{"formula": "MoN2", "sg": "P-6m2", "xc": "DFT (r2SCAN)", "one-dimensional r.m.s. amplitude of vibration of molybdenum atoms at 0 K [Å]": 0.026, "one-dimensional r.m.s. amplitude of vibration of nitrogen atoms at 0 K [Å]": 0.045}
{"formula": "BaNiGe", "sg": "Pnma, orthorhombic", "xc": "DFT (r2SCAN)", "one-dimensional r.m.s. amplitude of vibration of barium atoms at 0 K [Å]": 0.043, "one-dimensional r.m.s. amplitude of vibration of nickel atoms at 0 K [Å]": 0.046, "one-dimensional r.m.s. amplitude of vibration of germanium atoms at 0 K [Å]": 0.046}
{"formula": "TiV2O4", "sg": "Fd-3m", "xc": "r²SCAN+U", "one-dimensional r.m.s. amplitude of vibration of titanium atoms at 0 K [Å]": 0.038, "one-dimensional r.m.s. amplitude of vibration of vanadium atoms at 0 K [Å]": 0.039, "one-dimensional r.m.s. amplitude of vibration of oxygen atoms at 0 K [Å]": 0.055}
{"formula": "Ba3Al2Si2", "sg": "Immm", "xc": "DFT (r2SCAN)", "one-dimensional r.m.s. amplitude of vibration of barium atoms at 0 K [Å]": 0.042, "one-dimensional r.m.s. amplitude of vibration of aluminum atoms at 0 K [Å]": 0.057, "one-dimensional r.m.s. amplitude of vibration of silicon atoms at 0 K [Å]": 0.059}
{"formula": "MnPt3O6", "sg": "Cmmm, orthorhombic", "xc": "r²SCAN+U", "one-dimensional r.m.s. amplitude of vibration of manganese atoms at 0 K [Å]": 0.045, "one-dimensional r.m.s. amplitude of vibration of platinum atoms at 0 K [Å]": 0.024, "one-dimensional r.m.s. amplitude of vibration of oxygen atoms at 0 K [Å]": 0.049}
{"formula": "WAl4", "sg": "Cm, monoclinic", "xc": "DFT (r2SCAN)", "one-dimensional r.m.s. amplitude of vibration of tungsten atoms at 0 K [Å]": 0.027, "one-dimensional r.m.s. amplitude of vibration of aluminum atoms at 0 K [Å]": 0.052}
{"formula": "CaGaO(BO3)", "sg": "Ccc2, orthorhombic", "xc": "DFT (r2SCAN)", "one-dimensional r.m.s. amplitude of vibration of calcium atoms at 0 K [Å]": 0.048, "one-dimensional r.m.s. amplitude of vibration of gallium atoms at 0 K [Å]": 0.039, "one-dimensional r.m.s. amplitude of vibration of boron atoms at 0 K [Å]": 0.055, "one-dimensional r.m.s. amplitude of vibration of oxygen atoms at 0 K [Å]": 0.061}
{"formula": "Mg3CdS4", "sg": "P-43m, cubic", "xc": "DFT (r2SCAN)", "one-dimensional r.m.s. amplitude of vibration of magnesium atoms at 0 K [Å]": 0.060, "one-dimensional r.m.s. amplitude of vibration of cadmium atoms at 0 K [Å]": 0.045, "one-dimensional r.m.s. amplitude of vibration of sulfur atoms at 0 K [Å]": 0.054}
{"formula": "Cu3TaTe3S", "sg": "R3m, rhombohedral", "xc": "r²SCAN+rVV10", "one-dimensional r.m.s. amplitude of vibration of copper atoms at 0 K [Å]": 0.049, "one-dimensional r.m.s. amplitude of vibration of tantalum atoms at 0 K [Å]": 0.031, "one-dimensional r.m.s. amplitude of vibration of tellurium atoms at 0 K [Å]": 0.038, "one-dimensional r.m.s. amplitude of vibration of sulfur atoms at 0 K [Å]": 0.050}
{"formula": "KAg2FeV2O8", "sg": "P-3, trigonal", "xc": "r²SCAN+U", "one-dimensional r.m.s. amplitude of vibration of potassium atoms at 0 K [Å]": 0.069, "one-dimensional r.m.s. amplitude of vibration of silver atoms at 0 K [Å]": 0.046, "one-dimensional r.m.s. amplitude of vibration of iron atoms at 0 K [Å]": 0.042, "one-dimensional r.m.s. amplitude of vibration of vanadium atoms at 0 K [Å]": 0.039, "one-dimensional r.m.s. amplitude of vibration of oxygen atoms at 0 K [Å]": 0.066}
{"formula": "Rb2WCl6", "sg": "C2/m, monoclinic", "xc": "r²SCAN+U+rVV10", "one-dimensional r.m.s. amplitude of vibration of rubidium atoms at 0 K [Å]": 0.059, "one-dimensional r.m.s. amplitude of vibration of tungsten atoms at 0 K [Å]": 0.038, "one-dimensional r.m.s. amplitude of vibration of chlorine atoms at 0 K [Å]": 0.065}
{"formula": "yttrium oxytungstate", "sg": "P42/mnm, tetragonal", "xc": "DFT (r2SCAN)", "one-dimensional r.m.s. amplitude of vibration of yttrium atoms at 0 K [Å]": 0.038, "one-dimensional r.m.s. amplitude of vibration of tungsten atoms at 0 K [Å]": 0.027, "one-dimensional r.m.s. amplitude of vibration of oxygen atoms at 0 K [Å]": 0.057}
{"formula": "Sm2Mo2O7", "sg": "I41/a, tetragonal", "xc": "r²SCAN+U", "one-dimensional r.m.s. amplitude of vibration of samarium atoms at 0 K [Å]": 0.035, "one-dimensional r.m.s. amplitude of vibration of molybdenum atoms at 0 K [Å]": 0.031, "one-dimensional r.m.s. amplitude of vibration of oxygen atoms at 0 K [Å]": 0.055}
{"formula": "columbite-type magnesium metavanadate", "sg": "Pbcn, orthorhombic", "xc": "DFT (r2SCAN)", "one-dimensional r.m.s. amplitude of vibration of magnesium atoms at 0 K [Å]": 0.053, "one-dimensional r.m.s. amplitude of vibration of vanadium atoms at 0 K [Å]": 0.037, "one-dimensional r.m.s. amplitude of vibration of oxygen atoms at 0 K [Å]": 0.054}
{"formula": "2H-MoSeS", "sg": "P63mc", "xc": "r²SCAN+rVV10", "one-dimensional r.m.s. amplitude of vibration of molybdenum atoms at 0 K [Å]": 0.032, "one-dimensional r.m.s. amplitude of vibration of selenium atoms at 0 K [Å]": 0.037, "one-dimensional r.m.s. amplitude of vibration of sulfur atoms at 0 K [Å]": 0.045}
{"formula": "lanthanum pyrosilicate", "sg": "P1, triclinic", "xc": "DFT (r2SCAN)", "one-dimensional r.m.s. amplitude of vibration of lanthanum atoms at 0 K [Å]": 0.033, "one-dimensional r.m.s. amplitude of vibration of silicon atoms at 0 K [Å]": 0.041, "one-dimensional r.m.s. amplitude of vibration of oxygen atoms at 0 K [Å]": 0.058}
{"formula": "defect chalcopyrite HgAl2S4", "xc": "DFT (r2SCAN)", "one-dimensional r.m.s. amplitude of vibration of mercury atoms at 0 K [Å]": 0.043, "one-dimensional r.m.s. amplitude of vibration of aluminum atoms at 0 K [Å]": 0.053, "one-dimensional r.m.s. amplitude of vibration of sulfur atoms at 0 K [Å]": 0.053}
{"formula": "Sr2Zn2O2SeS", "sg": "P3m1, trigonal", "xc": "DFT (r2SCAN)", "one-dimensional r.m.s. amplitude of vibration of strontium atoms at 0 K [Å]": 0.043, "one-dimensional r.m.s. amplitude of vibration of zinc atoms at 0 K [Å]": 0.047, "one-dimensional r.m.s. amplitude of vibration of oxygen atoms at 0 K [Å]": 0.059, "one-dimensional r.m.s. amplitude of vibration of selenium atoms at 0 K [Å]": 0.043, "one-dimensional r.m.s. amplitude of vibration of sulfur atoms at 0 K [Å]": 0.052}
{"formula": "NaYMgWO6", "sg": "P21, monoclinic", "xc": "DFT (r2SCAN)", "one-dimensional r.m.s. amplitude of vibration of sodium atoms at 0 K [Å]": 0.065, "one-dimensional r.m.s. amplitude of vibration of yttrium atoms at 0 K [Å]": 0.035, "one-dimensional r.m.s. amplitude of vibration of magnesium atoms at 0 K [Å]": 0.048, "one-dimensional r.m.s. amplitude of vibration of tungsten atoms at 0 K [Å]": 0.026, "one-dimensional r.m.s. amplitude of vibration of oxygen atoms at 0 K [Å]": 0.055}
{"formula": "Cs2Pb2O3", "sg": "I213, cubic", "xc": "r²SCAN+rVV10", "one-dimensional r.m.s. amplitude of vibration of cesium atoms at 0 K [Å]": 0.045, "one-dimensional r.m.s. amplitude of vibration of lead atoms at 0 K [Å]": 0.036, "one-dimensional r.m.s. amplitude of vibration of oxygen atoms at 0 K [Å]": 0.074}
{"formula": "In4GeS3", "sg": "I4/mmm", "xc": "DFT (r2SCAN)", "one-dimensional r.m.s. amplitude of vibration of indium atoms at 0 K [Å]": 0.043, "one-dimensional r.m.s. amplitude of vibration of germanium atoms at 0 K [Å]": 0.045, "one-dimensional r.m.s. amplitude of vibration of sulfur atoms at 0 K [Å]": 0.058}
{"formula": "Cs2AgNbS4", "sg": "Fddd, orthorhombic", "xc": "r²SCAN+rVV10", "one-dimensional r.m.s. amplitude of vibration of cesium atoms at 0 K [Å]": 0.053, "one-dimensional r.m.s. amplitude of vibration of silver atoms at 0 K [Å]": 0.053, "one-dimensional r.m.s. amplitude of vibration of niobium atoms at 0 K [Å]": 0.041, "one-dimensional r.m.s. amplitude of vibration of sulfur atoms at 0 K [Å]": 0.061}
{"formula": "RbYS4", "sg": "P4/nbm, tetragonal", "xc": "DFT (r2SCAN)", "one-dimensional r.m.s. amplitude of vibration of rubidium atoms at 0 K [Å]": 0.054, "one-dimensional r.m.s. amplitude of vibration of yttrium atoms at 0 K [Å]": 0.040, "one-dimensional r.m.s. amplitude of vibration of sulfur atoms at 0 K [Å]": 0.053}
{"formula": "Cs5Nb2S4Br9", "sg": "Immm, orthorhombic", "xc": "r²SCAN+rVV10", "one-dimensional r.m.s. amplitude of vibration of cesium atoms at 0 K [Å]": 0.051, "one-dimensional r.m.s. amplitude of vibration of niobium atoms at 0 K [Å]": 0.039, "one-dimensional r.m.s. amplitude of vibration of sulfur atoms at 0 K [Å]": 0.056, "one-dimensional r.m.s. amplitude of vibration of bromine atoms at 0 K [Å]": 0.053}
{"formula": "zinc fluosilicate", "sg": "R-3, rhombohedral", "xc": "DFT (r2SCAN)", "one-dimensional r.m.s. amplitude of vibration of zinc atoms at 0 K [Å]": 0.042, "one-dimensional r.m.s. amplitude of vibration of silicon atoms at 0 K [Å]": 0.042, "one-dimensional r.m.s. amplitude of vibration of fluorine atoms at 0 K [Å]": 0.060}
{"formula": "distrontium titanate", "sg": "P21/c, monoclinic", "xc": "DFT (r2SCAN)", "one-dimensional r.m.s. amplitude of vibration of strontium atoms at 0 K [Å]": 0.041, "one-dimensional r.m.s. amplitude of vibration of titanium atoms at 0 K [Å]": 0.039, "one-dimensional r.m.s. amplitude of vibration of oxygen atoms at 0 K [Å]": 0.064}
{"formula": "CuMn2CrO6", "sg": "P1, triclinic", "xc": "r²SCAN+U", "one-dimensional r.m.s. amplitude of vibration of copper atoms at 0 K [Å]": 0.040, "one-dimensional r.m.s. amplitude of vibration of manganese atoms at 0 K [Å]": 0.036, "one-dimensional r.m.s. amplitude of vibration of chromium atoms at 0 K [Å]": 0.036, "one-dimensional r.m.s. amplitude of vibration of oxygen atoms at 0 K [Å]": 0.052}
{"formula": "Cs3GdSb2O6", "sg": "P-3m1, trigonal", "xc": "DFT (r2SCAN)", "one-dimensional r.m.s. amplitude of vibration of cesium atoms at 0 K [Å]": 0.044, "one-dimensional r.m.s. amplitude of vibration of gadolinium atoms at 0 K [Å]": 0.033, "one-dimensional r.m.s. amplitude of vibration of antimony atoms at 0 K [Å]": 0.035, "one-dimensional r.m.s. amplitude of vibration of oxygen atoms at 0 K [Å]": 0.067}
{"formula": "PbUO4", "sg": "Pbcm", "xc": "DFT (r2SCAN)", "one-dimensional r.m.s. amplitude of vibration of lead atoms at 0 K [Å]": 0.039, "one-dimensional r.m.s. amplitude of vibration of uranium atoms at 0 K [Å]": 0.027, "one-dimensional r.m.s. amplitude of vibration of oxygen atoms at 0 K [Å]": 0.065}
{"formula": "Ti3Sn7O20", "sg": "Cmmm, orthorhombic", "xc": "DFT (r2SCAN)", "one-dimensional r.m.s. amplitude of vibration of titanium atoms at 0 K [Å]": 0.039, "one-dimensional r.m.s. amplitude of vibration of tin atoms at 0 K [Å]": 0.030, "one-dimensional r.m.s. amplitude of vibration of oxygen atoms at 0 K [Å]": 0.053}
{"formula": "CoCrSbO6", "sg": "P42nm, tetragonal", "xc": "r²SCAN+U", "one-dimensional r.m.s. amplitude of vibration of cobalt atoms at 0 K [Å]": 0.032, "one-dimensional r.m.s. amplitude of vibration of chromium atoms at 0 K [Å]": 0.034, "one-dimensional r.m.s. amplitude of vibration of antimony atoms at 0 K [Å]": 0.028, "one-dimensional r.m.s. amplitude of vibration of oxygen atoms at 0 K [Å]": 0.051}
{"formula": "Rb2CoF4", "sg": "I4/mmm, tetragonal", "xc": "r²SCAN+U", "one-dimensional r.m.s. amplitude of vibration of rubidium atoms at 0 K [Å]": 0.049, "one-dimensional r.m.s. amplitude of vibration of cobalt atoms at 0 K [Å]": 0.042, "one-dimensional r.m.s. amplitude of vibration of fluorine atoms at 0 K [Å]": 0.068}